crystal	symmetry	theory	remark	ΔE_f [eV atom⁻¹]
RbSrCl2Br	#127	rMS-RPBEl	doubtful: it includes the strain energy of another functional's geometry	-2.18